First-principles data

Compound & Space group & Functional & Result \\
\hline
rhombohedral In1 N2 Y1 & R-3m & DFT-PBE & volume 14 Å³/atom \\
monoclinic Ge1 Mo1 Ni1 Si1 & P2_1/m & PET-OMat-S (machine-learned potential) & energy of formation -0.2 eV/atom \\